Q: What does transition-state theory on RPBE//r2SCAN+rVV10 give for the etch step (*NH)SiF(CH3)2 + HF(g) → *NH2 + SiF2(CH3)2(g) (HF breaking the last Si-N back bond) on low-cristobalite SiO2(101) carrying 4.9 single silanol (≡Si–OH) sites per nm² (cell area 1.63 nm²) (remark: r2SCAN+rVV10 missed its lab check on barriers)?
A: The decadic logarithm of the barrier-crossing frequency per vacant site in s⁻¹ from the gas at 1 Torr and 25 °C is -5.8, the decadic logarithm of the barrier-crossing frequency per vacant site in s⁻¹ from the gas at 1 Torr and 250 °C is -2.2 and the decadic logarithm of the barrier-crossing frequency per vacant site in s⁻¹ from the gas at 1 Torr and 600 °C is -0.1.